Calculated properties

Within hybrid DFT (HSE06), an O vacancy with added 2 F near the interface of amorphous SiO2 on amorphous InGaZnO4 (model 2) (0.4 Å into the amorphous SiO2 from interface 1) (remark: one site in one model) is found to have an integrated spin density in charge state 0 of 0.00 Bohr magnetons.
Within hybrid DFT (HSE06), a Si vacancy near the interface of SiO2 on Si(001) under 1.5% biaxial tension (7.6 Å into the Si from interface 1, at a site bonded to 4 Si) (remark: one site in one model; the defect moves or rebonds away from this site) is found to have an integrated spin density in charge state -2 of 0.00 Bohr magnetons and a shortest Si-Si distance across the vacancy in charge state -2 of 2.44 Å.